According to r2SCAN, Ba2MnTaS6 (#225) has a DOS(EF) (with SOC) of 0.35 per eV per atom.

According to HSE06, CGGG (#230) has a theoretical min. direct gap of 5.12 eV and a theoretical E_gap with SO coupling of 5.12 eV.